Simulation summary

compound & space group & system & method & remark & C$_{Q}$(⁹¹Zr) [MHz] \\
\hline
monoclinic ZrO$_{2}$ & P2$_{1}$/c & Ta$_\text{Zr}$–Mg$_\text{Zr}$ pair, charge -2, spin 1/2, about C1 symmetry, nucleus: Zr with 7 O at 2.06 to 2.28 Å, 3.45 Å from the atom with the most spin & PBEsol on HSE06 geometries & not checked against measurements & -22.1 \\